Relaxed structures from a DFT study of the B20 CoSi(001) / 7 atomic planes of Ta-terminated rock-salt TaN(111) / B20 CoSi(001) junction

They can include metastable forms and reference structures, such as a clean host or a free molecule. Learned potentials proposed many of the starting structures, and made any amorphous part.

One of the parted halves (50 Co and 50 Si atoms), relaxed in r2SCAN with the first 40 atoms held:
100
Lattice="6.2043 0 0 -3.1022 15.7141 0 0 0 45" pbc="T T F"
Co 4.65 0.257 6.5
Si 3.68 2.484 6.549
Co 1.548 3.4 6.5
Si 0.578 5.627 6.549
Co 4.65 6.543 6.5
Si 3.68 8.77 6.549
Co 1.548 9.686 6.5
Si 0.578 11.913 6.549
Co -1.554 12.829 6.5
Si -2.524 15.055 6.549
Co 2.201 0.913 7.411
Si -0.001 1.9 7.367
Co 5.304 4.056 7.411
Si 3.102 5.043 7.367
Co 2.201 7.199 7.411
Si -0.001 8.185 7.367
Co -0.901 10.341 7.411
Si 3.102 11.328 7.367
Co 2.201 13.484 7.411
Si -0.001 14.471 7.367
Co 0.003 0.002 8.679
Si 4.075 0.918 8.728
Co 3.105 3.145 8.679
Si 0.973 4.061 8.728
Co 0.003 6.288 8.679
Si 4.075 7.204 8.728
Co 3.105 9.431 8.679
Si 0.973 10.347 8.728
Co 0.003 12.573 8.679
Si -2.129 13.489 8.728
Si 1.552 1.503 9.546
Si 4.654 4.645 9.546
Si 1.552 7.788 9.546
Si -1.55 10.931 9.546
Si 1.552 14.074 9.546
Co 5.554 2.489 9.59
Co 2.452 5.632 9.59
Co -0.65 8.775 9.59
Co 2.452 11.918 9.59
Co -0.65 15.061 9.59
Co 4.648 0.262 10.865
Si 3.678 2.487 10.915
Co 1.546 3.405 10.865
Si 0.576 5.63 10.915
Co 4.648 6.547 10.865
Si 3.678 8.773 10.915
Co 1.546 9.691 10.865
Si 0.576 11.915 10.915
Co -1.556 12.833 10.865
Si -2.527 15.058 10.915
Si 0.003 1.9 11.722
Si 3.105 5.043 11.722
Si 0.003 8.185 11.722
Si 3.105 11.328 11.722
Si 0.002 14.471 11.722
Co 2.199 0.915 11.761
Co 5.302 4.058 11.761
Co 2.199 7.201 11.761
Co -0.903 10.344 11.761
Co 2.199 13.486 11.762
Co 0.012 0.013 13.044
Co 3.114 3.156 13.044
Co 0.012 6.298 13.043
Co 3.114 9.441 13.044
Co 0.011 12.584 13.044
Si 4.068 0.925 13.105
Si 0.966 4.068 13.105
Si 4.068 7.211 13.105
Si 0.965 10.354 13.105
Si -2.136 13.496 13.105
Si 1.56 1.504 13.905
Co 5.561 2.473 13.916
Si 4.662 4.647 13.905
Co 2.458 5.616 13.916
Si 1.559 7.79 13.905
Co -0.644 8.759 13.916
Si -1.542 10.933 13.905
Co 2.458 11.901 13.916
Si 1.56 14.075 13.906
Co -0.644 15.045 13.917
Co 4.689 0.278 15.201
Co 1.587 3.421 15.201
Co 4.69 6.564 15.202
Co 1.587 9.707 15.201
Co -1.515 12.85 15.201
Si 3.709 2.475 15.425
Si 0.607 5.618 15.425
Si 3.708 8.761 15.424
Si 0.606 11.904 15.424
Si -2.496 15.047 15.424
Co 2.2 0.869 15.979
Si 0.087 1.856 16.02
Co 5.302 4.012 15.978
Si 3.188 4.999 16.021
Co 2.199 7.156 15.977
Si 0.085 8.142 16.021
Co -0.903 10.298 15.978
Si 3.189 11.285 16.021
Co 2.201 13.44 15.978
Si 0.087 14.428 16.021

One of the parted halves (50 Co and 50 Si atoms, net moment 0.1 μB), relaxed in r2SCAN with the first 40 atoms held:
100
Lattice="6.2043 0 0 -3.1022 15.7141 0 0 0 45" pbc="T T F"
Co 4.65 0.257 6.5
Si 3.68 2.484 6.549
Co 1.548 3.4 6.5
Si 0.578 5.627 6.549
Co 4.65 6.543 6.5
Si 3.68 8.77 6.549
Co 1.548 9.686 6.5
Si 0.578 11.913 6.549
Co -1.554 12.829 6.5
Si -2.524 15.055 6.549
Co 2.201 0.913 7.411
Si -0.001 1.9 7.367
Co 5.304 4.056 7.411
Si 3.102 5.043 7.367
Co 2.201 7.199 7.411
Si -0.001 8.185 7.367
Co -0.901 10.341 7.411
Si 3.102 11.328 7.367
Co 2.201 13.484 7.411
Si -0.001 14.471 7.367
Co 0.003 0.002 8.679
Si 4.075 0.918 8.728
Co 3.105 3.145 8.679
Si 0.973 4.061 8.728
Co 0.003 6.288 8.679
Si 4.075 7.204 8.728
Co 3.105 9.431 8.679
Si 0.973 10.347 8.728
Co 0.003 12.573 8.679
Si -2.129 13.489 8.728
Si 1.552 1.503 9.546
Si 4.654 4.645 9.546
Si 1.552 7.788 9.546
Si -1.55 10.931 9.546
Si 1.552 14.074 9.546
Co 5.554 2.489 9.59
Co 2.452 5.632 9.59
Co -0.65 8.775 9.59
Co 2.452 11.918 9.59
Co -0.65 15.061 9.59
Co 4.647 0.25 10.866
Si 3.677 2.471 10.92
Co 1.529 3.385 10.874
Si 0.574 5.622 10.926
Co 4.64 6.527 10.87
Si 3.68 8.765 10.923
Co 1.543 9.68 10.87
Si 0.581 11.906 10.929
Co -1.553 12.823 10.867
Si -2.525 15.048 10.928
Si -0.006 1.88 11.738
Si 3.099 5.042 11.732
Si 0 8.181 11.727
Si 3.103 11.324 11.727
Si 0.002 14.463 11.73
Co 2.202 0.911 11.778
Co 5.304 4.035 11.786
Co 2.204 7.189 11.777
Co -0.901 10.336 11.777
Co 2.201 13.478 11.777
Co 3.105 3.166 13.037
Co 0.009 0.007 13.064
Si 4.063 0.901 13.12
Si 0.954 4.059 13.132
Co 0.004 6.304 13.051
Si 4.06 7.2 13.127
Co 3.107 9.447 13.05
Si 0.959 10.342 13.122
Co 0.005 12.588 13.056
Si -2.143 13.484 13.123
Si 1.545 1.493 13.93
Co 5.525 2.462 13.929
Si 4.65 4.636 13.94
Co 2.45 5.598 13.942
Si 1.55 7.78 13.931
Co -0.652 8.746 13.935
Si -1.551 10.921 13.93
Co 2.45 11.89 13.937
Si 1.552 14.065 13.931
Co -0.648 15.033 13.935
Co 4.705 0.257 15.217
Co 1.597 3.392 15.21
Co 4.702 6.534 15.213
Co 1.598 9.681 15.21
Co -1.505 12.821 15.212
Si 3.735 2.484 15.493
Si 0.637 5.622 15.498
Si 3.736 8.765 15.481
Si 0.635 11.906 15.485
Si -2.466 15.046 15.478
Co 2.224 0.867 16.042
Co 2.224 7.153 16.037
Co -0.88 10.292 16.04
Co 2.22 13.439 16.043
Si 0.074 1.874 16.089
Co 5.318 4.013 16.06
Si 3.178 5.024 16.104
Si 0.079 8.154 16.087
Si 3.178 11.299 16.087
Si 0.075 14.44 16.082

One of the parted halves (50 Co, 36 N, 50 Si and 48 Ta atoms), relaxed in r2SCAN with the first 40 atoms held:
184
Lattice="6.2043 0 0 -3.1022 15.7141 0 0 0 45" pbc="T T F"
Co 2.739 3.07 34.443
Co -0.363 6.213 34.443
Co 2.739 9.356 34.443
Co -0.363 12.499 34.443
Co 2.739 15.642 34.443
Si 3.709 0.843 34.492
Si 0.607 3.986 34.492
Si 3.709 7.129 34.492
Si 0.607 10.272 34.492
Si -2.496 13.415 34.492
Si 1.185 1.428 35.31
Si 4.287 4.571 35.31
Si 1.185 7.713 35.31
Si -1.917 10.856 35.31
Si 1.185 13.999 35.31
Co 5.187 2.415 35.354
Co 2.085 5.557 35.354
Co -1.017 8.7 35.354
Co 2.085 11.843 35.354
Co -1.017 14.986 35.354
Co 4.284 0.183 36.622
Co 1.181 3.325 36.622
Co 4.284 6.468 36.622
Co 1.181 9.611 36.622
Co -1.921 12.754 36.622
Si 3.314 2.409 36.671
Si 0.211 5.552 36.671
Si 3.314 8.695 36.671
Si 0.211 11.838 36.671
Si -2.891 14.981 36.671
Co 1.835 0.838 37.533
Si 5.837 1.825 37.489
Co 4.937 3.981 37.533
Si 2.735 4.968 37.489
Co 1.835 7.124 37.533
Si -0.367 8.111 37.489
Co -1.267 10.267 37.533
Si 2.735 11.253 37.489
Co 1.835 13.41 37.533
Si -0.367 14.396 37.489
Ta 3.625 2.974 18.132
Ta -1.035 5.614 18.126
Ta 2.059 0.367 18.159
Ta 5.102 0.414 18.243
Ta 0.425 3.03 18.226
Ta 0.511 8.256 18.164
Ta 2.066 10.877 18.207
Ta -2.595 13.488 18.186
Ta 1.992 5.649 18.283
Ta 3.548 8.298 18.307
Ta -1.12 10.924 18.325
Ta 0.439 13.532 18.323
N 2.098 3.854 19.343
N 0.519 1.243 19.364
N 3.659 6.488 19.356
N -1.009 9.121 19.402
N 0.531 11.752 19.427
N 2.096 14.369 19.407
N 3.388 1.347 19.534
N 4.945 3.951 19.507
N 0.247 6.624 19.539
N 1.793 9.271 19.579
N 3.36 11.865 19.594
N -1.292 14.457 19.579
Ta 0.443 4.738 20.59
Ta 1.978 7.394 20.602
Ta 5.101 2.087 20.687
Ta 3.527 9.995 20.699
Ta -1.139 12.596 20.7
Ta 0.429 15.212 20.664
Ta 1.792 2.292 20.752
Ta 3.374 4.904 20.758
Ta -1.316 7.524 20.8
Ta 0.218 10.172 20.837
Ta -2.858 15.394 20.828
Ta 1.783 12.797 20.851
N 1.959 0.433 21.906
N 3.5 3.033 21.868
N 5.083 5.654 21.874
N 0.405 8.293 21.915
N 1.936 10.934 21.957
N 3.483 13.534 21.985
N 0.147 3.151 22.087
N 1.702 5.749 22.072
N 4.773 0.471 22.176
N 3.192 8.42 22.159
N -1.458 11.029 22.211
N 0.136 13.603 22.199
Ta 1.843 3.846 23.24
Ta 3.431 6.526 23.154
Ta 0.321 1.287 23.251
Ta 4.75 4.045 23.306
Ta -1.235 9.148 23.312
Ta 3.169 1.444 23.37
Ta 0.1 6.68 23.357
Ta 1.614 9.355 23.424
Ta 0.256 11.736 23.377
Ta 1.837 14.339 23.358
Ta -1.457 14.582 23.415
Ta 3.172 11.933 23.476
N 4.861 2.248 24.466
N 0.266 4.831 24.468
N 3.131 4.98 24.541
N 1.639 7.451 24.536
N 3.313 10.036 24.607
N 1.61 2.206 24.749
N -1.462 7.495 24.658
N -1.348 12.697 24.681
N 0.162 15.367 24.658
N 1.529 12.806 24.823
N -2.926 15.424 24.751
N -0.015 10.032 24.851
Ta 4.813 5.652 25.75
Ta 3.247 3.229 25.779
Ta 3.131 8.237 25.836
Ta 4.83 0.619 25.876
Ta 0.08 3.196 25.908
Ta 1.612 10.97 25.878
Ta 3.264 13.594 25.935
Ta 1.717 5.7 25.996
Ta 0.101 8.189 26.09
Ta -1.568 10.898 26.145
Ta 0.07 13.682 26.14
Ta 1.769 0.594 26.238
Co 1.375 3.25 27.905
Si 0.12 5.563 27.923
Co 4.256 6.692 27.873
Si 3.41 2.106 28.011
Co 1.234 9.616 27.958
Si 0.276 11.803 28.02
Co -1.839 12.743 28.044
Si 3.52 8.881 28.127
Si -2.836 14.965 28.052
Co 1.086 15.695 28.065
Si -0.299 1.687 28.277
Si 2.82 4.942 28.468
Co 4.952 3.844 28.582
Co 1.816 7.117 28.605
Si 2.762 11.248 28.613
Si -0.341 8.132 28.766
Co 1.853 13.345 28.775
Si -0.431 14.309 28.789
Co 1.799 0.764 28.907
Co -1.209 10.335 28.905
Co 2.781 3.079 30.036
Si 0.605 3.956 30.039
Co -0.388 6.185 30.038
Si 3.655 7.132 30.105
Co 2.727 9.384 30.133
Co 2.699 15.66 30.114
Si 3.689 0.834 30.202
Si 0.633 10.274 30.182
Co -0.344 12.48 30.169
Si -2.513 13.402 30.18
Si 4.302 4.559 30.853
Co 2.072 5.554 30.923
Si 1.189 7.698 30.887
Si 1.19 14.008 30.938
Si 1.137 1.445 30.957
Co 5.171 2.425 30.995
Co -1.021 8.692 30.994
Si -1.928 10.873 30.994
Co 2.088 11.853 31.019
Co -1.043 14.974 31.042
Co 1.177 3.341 32.238
Co 4.28 6.448 32.227
Co 4.28 0.183 32.292
Si 3.309 2.427 32.303
Si 0.213 5.541 32.277
Si 3.315 8.676 32.318
Co 1.183 9.588 32.286
Si 0.22 11.827 32.343
Co -1.927 12.758 32.303
Si -2.901 14.987 32.327
Si 5.831 1.841 33.126
Si 2.73 4.965 33.092
Si -0.369 8.095 33.119
Si 2.731 11.253 33.142
Si -0.368 14.403 33.146
Co 1.829 0.857 33.168
Co 4.936 3.993 33.158
Co 1.829 7.11 33.155
Co -1.271 10.253 33.178
Co 1.83 13.413 33.179

One of the parted halves (50 Co, 36 N, 50 Si and 48 Ta atoms, net moment 0.1 μB), relaxed in r2SCAN with the first 40 atoms held:
184
Lattice="6.2043 0 0 -3.1022 15.7141 0 0 0 45" pbc="T T F"
Co 2.739 3.07 34.443
Co -0.363 6.213 34.443
Co 2.739 9.356 34.443
Co -0.363 12.499 34.443
Co 2.739 15.642 34.443
Si 3.709 0.843 34.492
Si 0.607 3.986 34.492
Si 3.709 7.129 34.492
Si 0.607 10.272 34.492
Si -2.496 13.415 34.492
Si 1.185 1.428 35.31
Si 4.287 4.571 35.31
Si 1.185 7.713 35.31
Si -1.917 10.856 35.31
Si 1.185 13.999 35.31
Co 5.187 2.415 35.354
Co 2.085 5.557 35.354
Co -1.017 8.7 35.354
Co 2.085 11.843 35.354
Co -1.017 14.986 35.354
Co 4.284 0.183 36.622
Co 1.181 3.325 36.622
Co 4.284 6.468 36.622
Co 1.181 9.611 36.622
Co -1.921 12.754 36.622
Si 3.314 2.409 36.671
Si 0.211 5.552 36.671
Si 3.314 8.695 36.671
Si 0.211 11.838 36.671
Si -2.891 14.981 36.671
Co 1.835 0.838 37.533
Si 5.837 1.825 37.489
Co 4.937 3.981 37.533
Si 2.735 4.968 37.489
Co 1.835 7.124 37.533
Si -0.367 8.111 37.489
Co -1.267 10.267 37.533
Si 2.735 11.253 37.489
Co 1.835 13.41 37.533
Si -0.367 14.396 37.489
Ta 2.043 0.383 18.139
Ta 3.61 2.988 18.109
Ta -1.05 5.63 18.102
Ta 0.496 8.273 18.143
Ta 5.086 0.431 18.217
Ta 0.408 3.045 18.203
Ta 2.052 10.895 18.188
Ta -2.61 13.506 18.167
Ta 1.978 5.665 18.261
Ta 3.533 8.314 18.287
Ta -1.133 10.94 18.304
Ta 0.424 13.549 18.301
N 0.502 1.258 19.343
N 2.086 3.871 19.32
N 3.65 6.505 19.334
N -1.021 9.137 19.381
N 0.517 11.768 19.408
N 2.079 14.387 19.385
N 3.379 1.36 19.513
N 4.934 3.964 19.485
N 0.234 6.638 19.515
N 1.781 9.286 19.557
N 3.345 11.881 19.574
N -1.305 14.472 19.559
Ta 0.429 4.751 20.565
Ta 1.965 7.407 20.578
Ta 0.415 15.226 20.647
Ta 5.087 2.1 20.668
Ta 1.778 2.308 20.727
Ta 3.365 4.92 20.734
Ta 3.514 10.009 20.677
Ta -1.153 12.61 20.68
Ta -1.326 7.54 20.781
Ta 0.206 10.187 20.817
Ta 1.769 12.813 20.829
Ta -2.873 15.408 20.808
N 3.484 3.049 21.843
N 1.944 0.45 21.884
N 5.073 5.669 21.852
N 0.398 8.307 21.892
N 1.924 10.949 21.937
N 1.691 5.761 22.049
N 3.467 13.547 21.967
N 0.135 3.165 22.065
N 3.18 8.431 22.137
N 4.755 0.486 22.156
N -1.471 11.043 22.191
N 0.12 13.617 22.18
Ta 3.416 6.534 23.136
Ta 0.302 1.3 23.23
Ta 1.829 3.862 23.218
Ta 3.153 1.464 23.347
Ta 4.734 4.062 23.28
Ta 0.086 6.695 23.333
Ta -1.25 9.159 23.289
Ta 1.821 14.358 23.337
Ta 1.603 9.366 23.401
Ta 0.245 11.75 23.354
Ta -1.474 14.6 23.394
Ta 3.16 11.948 23.458
N 4.847 2.265 24.442
N 0.251 4.844 24.448
N 3.117 4.988 24.527
N 1.63 7.459 24.514
N -1.474 7.505 24.636
N 3.304 10.051 24.576
N 0.143 15.38 24.636
N 1.592 2.221 24.726
N -1.361 12.715 24.659
N -2.936 15.439 24.738
N -0.029 10.05 24.828
N 1.51 12.822 24.802
Ta 4.8 5.666 25.728
Ta 4.808 0.631 25.846
Ta 3.232 3.235 25.761
Ta 3.121 8.262 25.807
Ta 0.065 3.208 25.89
Ta 1.603 10.981 25.853
Ta 3.244 13.605 25.917
Ta 1.706 5.719 25.987
Ta 0.089 8.211 26.062
Ta -1.582 10.924 26.114
Ta 0.058 13.695 26.123
Ta 1.75 0.609 26.219
Co 1.378 3.225 27.885
Si 0.098 5.538 27.894
Co 4.251 6.693 27.862
Co 1.242 9.603 27.943
Si 3.421 2.099 27.986
Si 0.276 11.801 27.998
Co -1.84 12.741 28.029
Si -2.82 14.95 28.042
Co 1.09 15.687 28.042
Si 3.523 8.887 28.104
Si -0.294 1.665 28.238
Si 2.839 4.913 28.417
Co 4.966 3.816 28.584
Co 1.811 7.095 28.605
Si 2.761 11.245 28.6
Si -0.352 8.145 28.747
Co 1.855 13.342 28.763
Si -0.42 14.298 28.778
Co 1.806 0.762 28.901
Co -1.206 10.336 28.89
Co 2.789 3.079 30.018
Si 0.618 3.957 30.016
Co -0.364 6.202 30.015
Si 3.669 7.143 30.094
Co 2.728 9.38 30.12
Co 2.71 15.659 30.099
Si 3.7 0.829 30.184
Si 0.638 10.271 30.167
Co -0.341 12.476 30.156
Si -2.51 13.392 30.166
Si 4.313 4.562 30.833
Si 1.142 1.441 30.949
Co 2.068 5.557 30.899
Si 1.195 7.709 30.889
Si 1.197 14.002 30.926
Co 5.176 2.426 30.991
Co -1.018 8.699 30.989
Si -1.923 10.873 30.983
Co 2.095 11.846 31.01
Co -1.045 14.972 31.026
Co 1.181 3.341 32.221
Co 4.286 6.439 32.21
Co 4.287 0.179 32.277
Si 3.311 2.424 32.293
Si 0.22 5.544 32.266
Si 3.319 8.678 32.313
Co 1.187 9.591 32.281
Si 0.225 11.826 32.333
Co -1.919 12.758 32.294
Si -2.896 14.981 32.318
Si 5.839 1.835 33.115
Si 2.736 4.964 33.077
Si -0.363 8.095 33.107
Si 2.737 11.252 33.134
Si -0.361 14.399 33.131
Co 1.834 0.853 33.165
Co 4.946 3.986 33.151
Co 1.833 7.103 33.152
Co -1.265 10.255 33.175
Co 1.834 13.412 33.173
